YFe2C2 [Fddd] / r2SCAN meta-GGA / atomic volume 11.1 Å³/atom
Mn3Ir4Ge [R-3m] / r2SCAN meta-GGA / atomic volume 14.1 Å³/atom
Al2MgGeN4 [Pc, monoclinic] / r2SCAN meta-GGA / atomic volume 11.0 Å³/atom
Nb4Ru3Ba7O21 [R3, rhombohedral] / r2SCAN meta-GGA / atomic volume 13.4 Å³/atom